{"compound": "short-circuited ZrN(111)/Ga0.67Sc0.33N(0001)/ZrN(111) capacitor with a wurtzite film and Zr-terminated electrodes", "system": "8 cation planes thick, ordered alloy with zigzag chains of the rarer cation, rock-salt ZrN strained to fit the film, single domain, at the interface that the polarization points away from", "method": "r²SCAN+rVV10", "remark": "not checked against measurements; an interface reacted", "areal number density of film N to electrode Zr contacts [per nm²]": 31.7, "shortest distance from a film nitrogen atom to an electrode zirconium atom [Å]": 2.42, "average N(film)–Zr(electrode) bond length [Å]": 2.49, "areal number density of film Ga to electrode Zr contacts [per nm²]": 21.1, "shortest distance from a film gallium atom to an electrode zirconium atom [Å]": 3.01, "average Ga(film)–Zr(electrode) bond length [Å]": 3.02}
{"compound": "reaction 5 TiF4(g) + 112/9 SiCl4(g) + 16 H2(g) → Ti5Si3(s) + 80/9 SiCl2F2(g) + 5/9 SiF4(g) + 32 HCl(g)", "method": "RPBE//rev-vdW-DF2", "remark": "this method missed its lab check, putting depositions too far uphill", "electronic energy change of the reaction, ΔE [eV]": 21.28, "reaction free energy ΔG(T = 200 °C, pi = 1 bar for each gas) [eV]": 15.02, "reaction free energy ΔG(T = 300 °C, pi = 1 bar for each gas) [eV]": 13.68, "reaction free energy ΔG(T = 400 °C, pi = 1 bar for each gas) [eV]": 12.34}
{"compound": "hydroxylated β-Ga2O3(010) at a terminal OH coverage of 5.8 nm⁻² and a bridging OH coverage of 5.8 nm⁻²", "system": "adsorbed product of the step O-GaEt2* + N2O → O-GaEt(OEt)* + N2 (earlier: GaEt3 binds at O-H and loses Et as C2H6), adsorbed at a surface density of 0.73 × 10¹⁴ per cm²", "method": "r²SCAN on r²SCAN+rVV10 geometries", "remark": "the product may have lower forms", "ΔVL on adsorption with respect to the adsorbate-free substrate [eV]": -0.46}
{"compound": "(0001)-oriented fluorinated α-Al2O3 with a bridging-F coverage of 15.3 nm⁻²", "system": "recoil ejection of F from the surface, 25° off-normal (outward) kick at a random open azimuth on the outermost F atom, 2-fold F-Al bonded to the surface, 1.37 nm² surface cell at 0 K", "method": "PBEsol on r²SCAN geometries", "remark": "not checked against measurements", "energy to remove a neutral F atom to infinity without relaxation [eV]": 7.97}
{"compound": "aluminum nitride", "system": "iron substitutional on aluminum, charge +1, spin 2, about C3v symmetry, nucleus: Al with 4 N at 1.88 to 1.94 Å, 3.06 Å from the atom with the most spin, mean of 3 alike", "method": "DD-PBE0 on HSE06 geometries", "e²qQ/h of ²⁷Al [MHz]": 6.16, "site spin magnetisation (Voronoi-cell integration) [electrons]": 0.004}
{"compound": "a-In–Ga–Zn–O with cation ratio In:Ga:Zn = 1:3:2", "system": "O atom (bonded to 2 Ga and 1 Zn; 2.79 Å from the defect) at an O vacancy (charge +2; the missing O was bonded to 2 Ga and 1 Zn; nearest metals Ga at 2.0 Å, Zn at 2.2 Å, Ga at 2.2 Å, Ga at 2.9 Å and Ga at 2.9 Å)", "method": "HSE06 on r²SCAN geometries", "remark": "such values missed their lab check; a learned potential made the glass", "NQCC C_Q for ¹⁷O [MHz]": 5.56}
{"compound": "a Si vacancy near the interface of SiO2 on Si0.75Ge0.25(110) strained to Si", "system": "8.7 Å into the Si0.75Ge0.25 from interface 1, at a site bonded to 4 Si, Fermi level at the VBM of Si0.75Ge0.25, against Si", "method": "r2SCAN", "remark": "one site in one model; a nearby site is lower; a lower state of another sort isn't counted; not checked against measurements", "E_form(q = +2) [eV]": 4.58, "E_form(q = 0) [eV]": 3.83, "E_form(q = -1) [eV]": 4.12, "E_form(q = -2) [eV]": 4.53}
{"compound": "aqueous intermediate for Si-O bond scission in the low-k SiCOH cluster model Si(CH3)(OH)2-OSiH3 by OH⁻", "system": "6 further explicit waters, etchant at 1 mol/L, associative path; at this point: adduct", "method": "ωB97M-V/SMD//B3LYP-D4", "Wiberg bond index of the Si–O bond to the leaving group": 0.47, "net atomic charge of the silicon centre from intrinsic atomic orbitals [e]": 1.76, "partial charge on the leaving oxygen from intrinsic atomic orbital analysis [e]": -1.02}
{"compound": "regular O atom near the interface of Al2O3 on cation-terminated In0.5Ga0.5As(001)", "system": "0.5 Å into the amorphous Al2O3 from interface 1, the upper cation-terminated (001) face of In0.5Ga0.5As against Al2O3, total charge +1, reaction: H in a bond of the channel → H on the interface's O", "method": "HISS + transition-state theory with a kT/h prefactor", "remark": "one path at one site in one model; the bonds that change differ from those named; not checked against measurements", "log10(kf/s⁻¹) with zero-point energy correction at 125 °C": 1.1, "log10(kf/s⁻¹) with zero-point energy correction at 400 °C": 6.2}
{"compound": "In dangling bond (back-bonded to two As and one O) near the Al2O3/In-terminated InAs(001) interface", "system": "0.7 Å into the InAs from interface 2, the lower cation-terminated (001) face of InAs against Al2O3, total charge 0, reaction: In• + NH3 → In-NH2 + H", "method": "r²SCAN+rVV10 + transition-state theory with a kT/h prefactor", "remark": "one path at one site in one model; the released atom ends up bonded, not free; more than one step, with one saddle converged; a carrier stays in the bands, so the reacting atoms have another charge; not checked against measurements", "log10(kf/s⁻¹) with zero-point energy correction at 125 °C": -12.6, "log10(kf/s⁻¹) with zero-point energy correction at 400 °C": -1.9, "base-10 logarithm of the reverse rate constant (s⁻¹) including zero-point energy at 125 °C": 0.1, "base-10 logarithm of the reverse rate constant (s⁻¹) including zero-point energy at 400 °C": 5.6}
{"compound": "bare Ru(0001)", "system": "band of the skeletal bend at N bonded to two C and two Ru (mixed with the antisymmetric Ru-N stretch of N bonded to two C and two Ru; skeletal bend at Ru bonded to N and 9 Ru; the lower in wavenumber of 2 such; one mode per cell) at the reacting site after the step SiMe3* → SiMe2* + Me* (earlier: SiMe3(NMe2) dissociates at its bond to NMe2), 1.0 nm² cell", "method": "r²SCAN+rVV10", "remark": "the product may have lower forms", "portion of the band attributable to the stated motion [%]": 39}
{"compound": "reaction of [TiO(H2O)5]²⁺ with C7H6O3 in water to give [Ti(C7H5O3)(OH)(H2O)3]²⁺ and 2 H2O", "system": "ligand, in any protonation state: salicylate", "method": "r²SCAN-D4/SMD//B3LYP-D4 with 12 explicit outer waters", "remark": "not checked against measurements, and ωB97M-V/SMD's mean absolute error on binding constants is 2.5 log units", "base-10 logarithm of the equilibrium constant at 25 °C": 6.1}
{"compound": "gallium nitride", "system": "cerium substitutional on gallium, charge state +1, free-carrier scattering neglected, defect concentration 1 × 10²⁰ cm⁻³, directionally averaged", "method": "HSE06 (partly with r²SCAN force constants) + T-matrix and Boltzmann transport", "remark": "the same calculation in r2SCAN missed its lab check on dopants that give free carriers; the defect's scattering is probably a little low", "κL (300 K, defect IFC perturbation only) [W m-1 K-1]": 109}
{"compound": "amorphous SiO2 with a surface F coverage of 4.1 nm⁻²", "system": "etch step (*O)3SiF + ClF3(g) → (*O)2SiF2 + *OClF2 (ClF3 breaking the Si-O back bond), cleavage of the 1.64 Å bond of the Si initially coordinated by F at 1.56 Å and O at 1.61, 1.62 and 1.64 Å, cell area 1.45 nm²", "method": "r²SCAN+rVV10", "remark": "one patch of a glass that a learned potential made; one site of one small amorphous model; the surface is metastable, as it has a lower form; charges from the smooth valence density", "summed Bader partial charge of the atoms supplied by the gas (transition state) [e]": -0.29, "sum of the Bader charges of the atoms from the gas phase (products adsorbed) [e]": -0.50}
{"compound": "beta-silicon nitride", "system": "oxygen-phosphorus pair (O(i)–P(Si)), N↑ − N↓ equivalent to 1 μB at q = 0 and 0 μB at q = -1", "method": "r2SCAN", "remark": "it has rearranged away from the named sites; such barriers missed their lab check, and real ones can be far lower", "classical e⁻ capture barrier (CCD curve crossing, q_initial = 0) [eV]": 2.35, "Marcus barrier for hole capture in charge state -1 [eV]": 0.02}
{"compound": "O-vacancy–2F complex near the interface of a GeO2 overlayer on Ge(001)", "system": "in the amorphous GeO2, 0.4 Å away from interface 1", "method": "HSE06", "remark": "one site in one model; not checked against measurements", "passivation reaction energy referenced to molecular F2 (EF at Ge mid-gap, negative = exothermic) [eV]": -7.01, "passivation reaction energy (negative if exothermic) from 2 HF, releasing H2 (Fermi level at mid-gap of Ge) [eV]": -1.20}
{"compound": "SiO2 on 4H-SiC(1-100)", "system": "Si atom (bonded to 3 O at 1.59 to 1.91 Å and 1 C at 1.87 Å; 2.7 Å from the defect's centre; 0.7 Å into the amorphous SiO2 from the interface) at an O vacancy (charge +2; 0.3 Å into the amorphous SiO2 from the interface) in a stack", "method": "r²SCAN ΔSCF on HSE06 geometries", "remark": "atoms' shifts narrowly missed their lab check; one small model of the interface; the frozen core made Si's shifts 12% too large in test molecules; includes this model's interface dipole", "Si 2p core-level shift relative to the mean binding energy inside defect-free 4H-SiC [eV]": 3.47}
{"compound": "short-circuited TiN(111)/Al0.67Sc0.33N(0001)/TiN(111) capacitor with a wurtzite film and Ti-terminated electrodes", "system": "8 cation planes thick, ordered alloy with zigzag chains of the rarer cation, rock-salt TiN strained to fit the film, abrupt single-domain model, with Mo in place of the metal of the electrode's first plane at its top interface, at the bottom electrode", "method": "LDA on r²SCAN+rVV10 geometries", "remark": "the same calculation in r2SCAN+rVV10 missed its lab check; the electrode is strained by up to 5.6%; an electrode reconstructed; includes any change in the interface's bonding", "ΔΦB for electrons (P away from electrode − P toward electrode) [eV]": -0.89}
{"compound": "ferroelectric orthorhombic hafnium oxide", "system": "titanium substitutional on hafnium, charge state +1, total spin 1/2, approximate point group C1", "method": "PBEsol on HSE06 geometries", "remark": "a lower, rearranged state exists; the electron may be partly the host's own", "total spin population on the Hf atoms [electrons]": -0.02, "total spin population on the O atoms [electrons]": 1.04, "total spin population on the Ti atoms [electrons]": -0.02}
{"compound": "reactant complex of the gas-phase abstraction Rh(EtCp)(cod) + OH → Rh(cyclo[C(CH2CH2)CHCHCHCH])(cod) + H2O", "system": "doublet; cod: 1,5-cyclooctadiene", "method": "ωB97M-V//ωB97X-D3(BJ)", "remark": "not checked against measurements", "enthalpy at 298 K with respect to the infinitely separated reactants [kJ mol⁻¹]": -71.2}
{"compound": "ligand redistribution TiH2Br2(g) + BH3(g) → TiH3Br(g) + BH2Br(g)", "method": "ωB97M-V//ωB97X-D3(BJ)", "remark": "not checked against measurements", "ΔH_rxn at 298 K [kJ mol⁻¹]": 112.3, "reaction Gibbs free energy (T = 100 °C, p = 1 bar) [kJ mol⁻¹]": 108.1, "reaction Gibbs free energy (T = 200 °C, p = 1 bar) [kJ mol⁻¹]": 106.7, "reaction Gibbs free energy (T = 300 °C, p = 1 bar) [kJ mol⁻¹]": 105.2, "reaction Gibbs free energy (T = 400 °C, p = 1 bar) [kJ mol⁻¹]": 103.6}
{"compound": "amorphous In-Zn oxide (In:Zn = 1:3)", "system": "O atom (neighbours Zn at 1.90 Å (which has 4 O), Zn at 2.01 Å (4 O), Zn at 2.02 Å (4 O), In at 2.08 Å (5 O); 2.39 Å from the defect) at an O vacancy (charge +2; the missing O was bonded to 2 In and 2 Zn; nearest metals Zn at 2.1 Å, Zn at 2.5 Å, In at 2.5 Å, Zn at 2.9 Å and In at 2.9 Å)", "method": "HSE06 ΔSCF on r²SCAN geometries", "remark": "not checked against measurements; a learned potential made the glass; includes a lasting rearrangement of the glass; without the cell's charged background, about 0.2 eV higher per unit of positive charge", "O 1s core-level binding energy shift relative to the O average in the defect-free film [eV]": 0.51}
{"compound": "amorphous gallium-zinc oxide (2:1 Ga:Zn)", "system": "random O atom, defect-free", "method": "LAK with a full core hole on r²SCAN geometries", "remark": "such values missed their lab check; a learned potential made the glass", "onset energy E_onset of the O K absorption edge at 0.25 Mb (average of 64 site values, 1 eV broadening, calibrated against the measured ZnO peak) [eV]": 532.62, "photon energy at which the O K-edge absorption cross-section rises to 0.25 Mb (lowest of 64 sites, 1 eV broadening, calibrated on the experimental ZnO peak) [eV]": 531.66, "highest site-resolved O K-edge NEXAFS onset (64 sites, threshold of 0.25 Mb, spectra broadened by 1 eV and calibrated to the experimental peak of ZnO) [eV]": 533.36, "standard deviation (1σ) of the O K-edge absorption onset over 64 sites [eV]": 0.40, "⟨E_onset⟩ of O K-edge XAS over the 30 sites bound to 2 Ga and 1 Zn (σ = 0.25 Mb, 1 eV smearing, energy scale set by the measured ZnO peak) [eV]": 532.60, "⟨E_onset⟩ of O K-edge XAS over the 4 sites bound to 2 Ga and 2 Zn (σ = 0.25 Mb, 1 eV smearing, energy scale set by the measured ZnO peak) [eV]": 532.76}
{"compound": "IGZO", "system": "O knock-on, layered Ga/Zn-ordered structure (b < a < c), PKA bonded to 2 Ga and 2 Zn, 182-atom supercell at 0 K, recoil along [0.08 1 0.03], 40° from aiming at a bonded neighbour, passing 0.6 Å from the O atom 3.2 Å ahead", "method": "r²SCAN molecular dynamics", "remark": "not checked against measurements", "excess energy of the relaxed damaged cell over the undamaged cell following a recoil of 17.2 eV [eV]": 5.82}